At the r²SCAN level, MgNi$_3$Zn$_2$ in P4/mmm shows a mean Bader charge (Mg) of 1.55 e, a mean Bader charge (Ni) of -0.66 e and a mean Bader charge (Zn) of 0.21 e.
According to r²SCAN+rVV10, K$_5$AuSb$_2$ in R$\bar{3}$m has a mean Bader basin volume (K) of 24.9 Å³, a mean Bader basin volume (Au) of 41.7 Å³ and a mean Bader basin volume (Sb) of 60.2 Å³.
At the r²SCAN level, MgAgZn$_2$ in P4mm shows an electrons per atom (filled shells, Ag 4d) of 9.9, a band centre from the Fermi level (filled shells, Ag 4d) of -5.63 eV, an electrons per atom (filled shells, Zn 3d) of 10 and a band centre from the Fermi level (filled shells, Zn 3d) of -7.98 eV.
According to r²SCAN+U+rVV10, Rb$_3$VCl$_7$ in P4/mbm has a magnetic moment of 0.09 μB/atom.
According to r²SCAN, Li$_2$CrZr$_2$S$_6$ in C2/m has a nearest neighbours (Cr–S) of 2.43 Å, a nearest neighbours (Zr–S) of 2.57 Å and a nearest neighbours (Li–S) of 2.59 Å.
According to r²SCAN shifted to the HSE06 gap, Na3ThF7 in Cm has an onset of direct absorption at 1 per μm of 8.40 eV, a theoretical onset above band gap of 0.35 eV, an onset of direct absorption at 10 per μm of 9.34 eV, a direct absorption at 589 nm of 0.00 per μm and an efficiency of an ideal solar cell 0.5 μm thick by direct absorption of 0.0 %.
According to r²SCAN+rVV10, KLi$_2$LaCl$_6$ in R3 has a hole mass (in the ab plane) of 9.3 m_e and a hole mass (along c) of 3.3 m_e.
According to r²SCAN, Ta$_2$CrFe$_3$ in R$\bar{3}$m has a sizes of spin moments (with spin-orbit coupling, Cr) of 0.51 μB and a sizes of spin moments (with spin-orbit coupling, Fe) of 2.29 μB.
At the r²SCAN level, LuPtGa in Pnma shows a resistivity times mean free path along worst axis of 22.9 ×10⁻¹⁶ Ω m².
According to r²SCAN, NbW$_3$ in Fm$\bar{3}$m has a shear modulus of 127 GPa, a Young's modulus of 331 GPa, a Poisson ratio of 0.31, a density of 16.4 g/cm³, a hydrostatic bulk modulus of 284 GPa and a universal anisotropy index of 0.14.
According to HSE, NaTl2RuCl6 in Fm-3m, cubic has a theoretical least direct gap of 2.05 eV.
At the r²SCAN shifted to the HSE06 gap level, Y$_4$Ga$_2$O$_9$ in Pbcn shows a refractive index at 589 nm (along a) of 1.94, a refractive index at 589 nm (along b) of 1.96 and a refractive index at 589 nm (along c) of 1.98.
At the r²SCAN level, Sc$_4$Ir$_2$Ga in R$\bar{3}$m shows a plasma frequency of 2.97 eV, a rms Fermi velocity of 3.60 ×10⁵ m/s, a resistivity times mean free path of 20.6 ×10⁻¹⁶ Ω m², a lowest plasma frequency of 2.86 eV, a highest plasma frequency of 3.18 eV and a resistivity times mean free path along best axis of 17.8 ×10⁻¹⁶ Ω m².
According to r²SCAN+rVV10, Mg2CdSe3 in Cc has a field gradient Vzz (Cd) of 0.38 ×10²¹ V/m² and a field gradient's asymmetry (Cd) of 0.31.
At the r²SCAN+U level, AgNiF$_4$ in Cmmm shows an interband ε2 (3 eV) of 1.4 and an interband ε2 (5 eV) of 1.3.
At the r²SCAN+rVV10 level, Na$_2$Ga$_3$Sb$_3$ in Pnma shows a formation energy of -0.35 eV/atom.
At the r²SCAN level, LiEu$_2$H$_4$ in I4/mmm shows a permittivity at 633 nm (ε1) of 3.9 and a permittivity at 633 nm (ε2) of 7.4.
At the r²SCAN shifted to the HSE06 gap level, K$_2$Y$_4$Cu$_4$S$_9$ in C2/m shows a refractive index at long wavelengths of 2.46, an electronic permittivity of 6.04, a refractive index at 589 nm of 2.66, a birefringence at long wavelengths of 0.108, a birefringence at 589 nm of 0.173 and an onset of direct absorption at 1 per μm of 2.90 eV.
According to r²SCAN, NiCo$_4$VS$_8$ in R3m has a distance to the next valence band of its spin of 0.03 eV.
At the r²SCAN level, BaCd(SeO$_3$)$_2$ in Pnma shows a mean Bader basin volume (Ba) of 24.1 Å³, a mean Bader basin volume (Cd) of 15.8 Å³, a mean Bader basin volume (Se) of 16.5 Å³ and a mean Bader basin volume (O) of 14.9 Å³.
According to r²SCAN+rVV10, Na$_2$CrHf$_2$Te$_6$ in C2/m has a states at Fermi level with spin-orbit coupling of 0.13 per eV per atom.
According to r²SCAN, FeRh4 in C2/m has a largest spin moment within a sphere of 3.30 μB.
According to r²SCAN+rVV10, C22H38F6MnN8O4P in P-1 has a nearest neighbours (Mn–O) of 1.91 Å.
According to HSE, PbTe in P6$_3$/mmc has a theoretical least direct gap of 0.46 eV and a theoretical band gap with spin-orbit coupling of 0.00 eV. When PbTe (Fm-3m) is measured, the band gap is 0.3 eV (approximate). When PbTe (rocksalt, Fm-3m) is measured, the smallest direct gap is 0.32 eV (300 K).